[GGA-PBEsol] GaAl₂P₃ in P3m1, (11-20) surface plane, film 3.9 angstroms in thickness: E_vac − E_CBM = 3.85 eV
[rSCAN] zinc blende MgSe in F-43m, (110) surface plane, film 8.4 angstroms in thickness: E_vac − E_CBM = 3.22 eV